{"compound": "wurtzite GaN", "space_group": "P63mc", "system": "Mn on Ga's site next to a vacancy of N, net spin 3 μB at charge +2 and 4 μB at charge +1", "method": "DD-r²SCAN", "remark": "such barriers missed their lab check, and real ones can be far lower", "Marcus barrier for electron capture in charge state +2 [eV]": 1.77, "nonradiative hole capture barrier in the Marcus approximation, charge state +1 before capture [eV]": 0.00}
{"compound": "InSb (F-43m) with Se on 3.12% of the Sb sites (4.5×10²⁰ cm⁻³)", "system": "periodic array of neutral dopants, at the undoped r2SCAN+rVV10 lattice, no spin-orbit coupling", "method": "r2SCAN", "remark": "the same calculation in HSE06 missed its lab check", "theoretical shift in band-gap energy when the undoped host is given as many electrons, balanced by a uniform positive background charge [eV]": -0.002}
{"compound": "lone Ag adatom on W-terminated WC(0001) with nothing else adsorbed", "method": "RPBE", "remark": "the same calculation in r2SCAN+rVV10 missed its lab check on metal adatoms", "adsorption energy relative to the free atom (negative = bound) [eV]": -2.175}
{"compound": "amorphous Ga-Zn-O with Ga:Zn = 1:5", "system": "Zn atom (neighbours O at 1.89, 1.96 and 2.09 Å; H at 1.69 Å; nearest metal Zn at 2.71 Å; 1.69 Å from the defect) at an O vacancy holding one H (charge 0; as H on metal; the missing O was bonded to 1 Ga and 2 Zn; nearest metals Ga at 1.8 Å, Zn at 1.9 Å, Zn at 1.9 Å, Zn at 3.2 Å and Zn at 3.3 Å)", "method": "r2SCAN", "remark": "a learned potential made the glass; it may ionize in a larger cell; this form is never the stable one in HSE06", "local s spin magnetization inside the PAW sphere [electrons]": 0.002, "p spin population ρ_p inside the atom's PAW sphere [electrons]": 0.006, "d spin density integrated over the atom's PAW sphere [electrons]": 0.009}
{"compound": "Pd3 cluster on Rh(111)", "system": "lowest-energy structure found, unreacted with the surface", "method": "r²SCAN+rVV10", "remark": "this method missed its lab check; the slab's magnetism may be an artefact; this method wrongly makes the bulk metal magnetic", "energy per atom relative to the bulk metal [eV]": 0.46}
{"compound": "pristine Ir(111)", "system": "ordered monolayer of the thiol C12H10S (R-SH → RS* + ½ H2, R = biphenyl-4-yl), packing density 3.93 molecules/nm², 2 per supercell", "method": "optB88-vdW on rev-vdW-DF2 geometries", "remark": "not checked against measurements; a thicker slab probably binds a little more strongly", "energy change per molecule on reaction of the gas with the uncoated surface (negative if energy is released) [eV]": -2.43}
{"compound": "alpha-Al2O3", "system": "nearest-neighbor V_O–Ga_Al pair, total spin moment of 0 μB in the +2 charge state and 1 μB in the +1 charge state, with a metastable structure in the +2 charge state", "method": "DD-r²SCAN", "remark": "one charge is never the lowest (negative U); such values missed their lab check", "photon energy of vertical emission on electron capture at charge +2, if radiative [eV]": 4.25, "vertical absorption energy for exciting an electron from the defect at charge +1 to the conduction band [eV]": 7.59, "vertical PL energy, valence band hole captured by the defect at q = +1 [eV]": 2.56, "optical ionization energy (vertical) for hole detrapping from charge +2 [eV]": 5.90}
{"compound": "interstitial C at the Si-terminated CoSi2(111)–Ta-terminated WC-type TaN(0001) coincidence boundary", "system": "solute at the most stable interstitial site, one per 0.86 nm², 7:12 coincidence cell, 10.9° rotation, TaN strained by -2.2% and -2.2%", "method": "r2SCAN", "remark": "not checked against measurements; an idealized interface, with no sites tried inside the TaN; it's nearly two separate defects in one place", "segregation energy from its most stable form, which pushes one Co off its site into an interstice, in bulk CoSi2 (negative if bound) [eV]": -1.80}
{"compound": "grain-boundary diffusion of W along the (10-13)[1-210] symmetric tilt boundary of hcp Ru", "method": "RPBE", "remark": "the same calculation in r2SCAN missed its lab check", "energy penalty for substitutional occupancy by W relative to its most stable state there [eV]": 0.00, "relative stability of the W_Ru–V_Ru pair (energy above the most stable W state there) [eV]": 1.88}
{"compound": "Si2H6* + Br* → SiH3SiH2* + HBr* step on Si-terminated NbSi2(10-12) bearing a Br precoverage of 6.5 atoms per nm²", "system": "simulation cell of 1.53 nm² in the surface plane", "method": "rev-vdW-DF2", "remark": "this method missed its lab check on clean surfaces' barriers; the surface itself rearranges; an adsorbed state may be short-lived; the barrier may be too high, as the path starts above the reactants' lowest state; the layer rearranges into a higher form than its reference, and a lower one may exist", "barrier height from the separately adsorbed reactants [eV]": 2.08}
{"compound": "interstitial H near the interface of amorphous Y2O3 on amorphous SiO2", "system": "5.6 Å into the amorphous Y2O3 from interface 2, bonded to 1 O + 1 Y at charge +1, bonded to 4 Y at charge -2", "method": "TASK", "remark": "one site in one model; the H stays a proton, with its electrons on the stack's own atoms; its depth differs with its charge; the same calculation in HSE06 missed its lab check", "Hubbard U of the defect level, U_eff, with q = 0 as the middle charge state [eV]": -2.51, "Hubbard U of the defect level, U_eff, with q = -1 as the middle charge state [eV]": 4.21}
{"compound": "short-circuited ZrN(111)/ZnO(0001)/ZrN(111) capacitor with a wurtzite film and Zr-terminated electrodes", "system": "t = 8 cation layers, B1 ZrN strain-matched to the film, single-domain state", "method": "LDA on r²SCAN+rVV10 geometries", "remark": "not checked against measurements; an interface reacted; sensitive to the k-mesh; a band edge is near the Fermi level in r2SCAN+rVV10, so carriers may spill into the film", "out-of-plane E-field in the film (negative if depolarizing) [MV/cm]": -0.1}
{"compound": "[Fe(C5H11NO2S)(OH)(H2O)4]²⁺(aq)", "system": "octahedral, sextet, ligand bound by 1 carboxyl O, protonated at amine N; ligand, in any protonation state: L-methioninate", "method": "B3LYP-D4/C-PCM with no outer waters", "oxygen–hydrogen bond length for the most positive hydrogen [Å]": 0.972, "zero-point vibrational energy [kJ mol⁻¹]": 734.5, "CN of Fe": 6}
{"compound": "cubic diamond (Fd-3m) with 0.781% substitution of C by Sn (dopant density 1.4×10²¹ cm⁻³)", "system": "periodically doped with neutral impurities, r2SCAN cell parameters from before doping, excluding SOC", "method": "LAK on r²SCAN geometries", "remark": "not checked against measurements", "VBM energy of the doped crystal relative to the pristine VBM, after alignment at the host cores [eV]": 0.471, "spectral weight retained by the valence band edge [%]": 55, "VBM weight on Sn [%]": 16, "doping-induced conduction band edge shift (aligned at the host cores) [eV]": -0.013, "spectral weight retained by the conduction band edge [%]": 95, "Sn character of the CBM [%]": 2.8}
{"compound": "an O vacancy near the interface of amorphous Al2O3 on β-Ga2O3(-201)", "system": "1.4 Å into the amorphous Al2O3 from interface 1, at a site bonded to 3 Al", "method": "HSE06", "remark": "one site in one model; a lower structure may be missing; this method missed its lab check; includes rebonding", "configuration-coordinate difference ΔQ between the +2 and 0 charge states [amu^½ Å]": 10.8}
{"compound": "W(110)-(2×1) with 0.5 ML of O in threefold hollow sites", "system": "Cl atom (bonded to 3 W of the surface) of reacted HfCl4 (split into Cl3Hf (on O and W) and Cl (on W)), adsorption density 0.88 nm⁻²", "method": "PBEsol ΔSCF on r²SCAN+rVV10 geometries", "remark": "not checked against measurements; other products may be lower", "BE(Cl 2p3/2) + Φ(adsorbate-free surface) − BE(Cl 2p3/2, Cl bonded to Hf in HfCl4 gas) [eV]": -1.65}